Computed values

RhTeAt (C2/m) by r2SCAN+rVV10 → in-plane effective electron mass m*_e,∥ 0.21 m0, electron DOS effective mass 0.51 m0, effective density of states for electrons at T = 300 K 9.1e+18 cm⁻³, CB1–CB2 separation 0.38 eV, effective hole mass 0.97 m0, in-plane effective mass of holes 1.4 m0
ordered RhSI₀.₅Br₀.₅ (Cm) by r2SCAN+rVV10 → in-plane effective electron mass m*_e,∥ 0.36 m0, electron DOS effective mass 0.77 m0, effective density of states for electrons at T = 300 K 1.7e+19 cm⁻³, CB1–CB2 separation 0.64 eV, effective hole mass 1.4 m0, in-plane effective mass of holes 1.3 m0
PuO₂(NO₃) (Imm2) by r2SCAN+rVV10 → in-plane effective electron mass m*_e,∥ 3.7 m0, electron DOS effective mass 4.1 m0, effective density of states for electrons at T = 300 K 2.1e+20 cm⁻³, CB1–CB2 separation within the CBM spin channel 0.07 eV, energy separation to the next valence band of the same spin 0.01 eV
KVBr₄ (P1̄) by r2SCAN+U+rVV10 → in-plane effective electron mass m*_e,∥ 10 m0, electron DOS effective mass 7.3 m0, effective density of states for electrons at T = 300 K 5e+20 cm⁻³, CB1–CB2 separation within the CBM spin channel 0.86 eV, energy separation to the opposite-spin conduction band minimum 1.29 eV, effective hole mass 3.0 m0
CrI₂ (chromium(II) iodide) (C2/m) by r2SCAN+U+rVV10 → in-plane effective electron mass m*_e,∥ 1.2 m0, electron DOS effective mass 6.3 m0, effective density of states for electrons at T = 300 K 4e+20 cm⁻³, CB1–CB2 separation within the CBM spin channel 2.14 eV, effective hole mass 1.7 m0, in-plane effective mass of holes 1.5 m0
AgVO₃·H₂O (Pnma) by r2SCAN+rVV10 → in-plane effective electron mass m*_e,∥ 6.2 m0, electron DOS effective mass 15 m0, effective density of states for electrons at T = 300 K 1.5e+21 cm⁻³, CB1–CB2 separation 0.00 eV, effective hole mass 15 m0, in-plane effective mass of holes 13 m0
Cu(HSeO₃)₂·2H₂O (P2₁/c) by r2SCAN+rVV10 → in-plane effective electron mass m*_e,∥ 36 m0, electron DOS effective mass 24 m0, effective density of states for electrons at T = 300 K 2.9e+21 cm⁻³, CB1–CB2 separation within the CBM spin channel 1.88 eV, effective hole mass 18 m0, in-plane effective mass of holes 14 m0
C₂₀H₂₀CdN₂O₈ (P1̄) by r2SCAN+rVV10 → in-plane effective electron mass m*_e,∥ 5.6 m0, electron DOS effective mass 6.3 m0, effective density of states for electrons at T = 300 K 3.9e+20 cm⁻³, CB1–CB2 separation 1.11 eV, effective hole mass 42 m0, in-plane effective mass of holes 44 m0
ordered GeSe₀.₂₅S₀.₇₅ (P1̄) by r2SCAN+rVV10 → in-plane effective electron mass m*_e,∥ 0.76 m0, electron DOS effective mass 0.91 m0, effective density of states for electrons at T = 300 K 2.2e+19 cm⁻³, CB1–CB2 separation 0.00 eV, effective hole mass 1.0 m0, in-plane effective mass of holes 1.6 m0
C₈H₁₂Ag₂FeN₄O₂S₂ (P2₁/c) by r2SCAN+rVV10 → in-plane effective electron mass m*_e,∥ 0.89 m0, electron DOS effective mass 0.69 m0, effective density of states for electrons at T = 300 K 1.4e+19 cm⁻³, CB1–CB2 separation 0.21 eV, effective hole mass 15 m0, in-plane effective mass of holes 12 m0
KP15 (P-1) by r2SCAN+rVV10 → in-plane effective electron mass m*_e,∥ 0.90 m0, electron DOS effective mass 1.1 m0, effective density of states for electrons at T = 300 K 3e+19 cm⁻³, CB1–CB2 separation 0.15 eV, effective hole mass 3.5 m0, in-plane effective mass of holes 2.7 m0
Sn4TeS3 (Pm) by r2SCAN+rVV10 → in-plane effective electron mass m*_e,∥ 0.42 m0, electron DOS effective mass 0.79 m0, effective density of states for electrons at T = 300 K 1.8e+19 cm⁻³, CB1–CB2 separation 0.13 eV, effective hole mass 0.46 m0, in-plane effective mass of holes 0.31 m0
Bi2OS2 (Ibam) by r2SCAN+rVV10 → in-plane effective electron mass m*_e,∥ 0.30 m0, electron DOS effective mass 0.67 m0, effective density of states for electrons at T = 300 K 1.4e+19 cm⁻³, CB1–CB2 separation 0.46 eV, effective hole mass 0.56 m0, in-plane effective mass of holes 0.95 m0
C₁₂H₁₂CdCl₂N₂O₂ (P1̄) by r2SCAN+rVV10 → in-plane effective electron mass m*_e,∥ 2.2 m0, electron DOS effective mass 2.7 m0, effective density of states for electrons at T = 300 K 1.1e+20 cm⁻³, CB1–CB2 separation 1.57 eV, effective hole mass 4.8 m0, in-plane effective mass of holes 4.8 m0
C₂H₉NO₆P₂ (P1̄) by r2SCAN+rVV10 → in-plane effective electron mass m*_e,∥ 0.75 m0, electron DOS effective mass 0.77 m0, effective density of states for electrons at T = 300 K 1.7e+19 cm⁻³, CB1–CB2 separation 0.64 eV, effective hole mass 3.4 m0, in-plane effective mass of holes 2.6 m0
InAlSe₃ (C2/m) by r2SCAN+rVV10 → in-plane effective electron mass m*_e,∥ 0.33 m0, electron DOS effective mass 0.31 m0, effective density of states for electrons at T = 300 K 4.3e+18 cm⁻³, CB1–CB2 separation 0.23 eV, effective hole mass 1.5 m0, in-plane effective mass of holes 1.2 m0